crystal	space group	functional	remark	energy of mixing from Cu7Si and Cu7Ge in the Fm-3m structure [meV/atom]
Cu$_{21}$SiGe$_2$	Immm, No. 71	GFN1-xTB (tight binding)	doubtful: it includes the strain energy of another functional's geometry	-9.618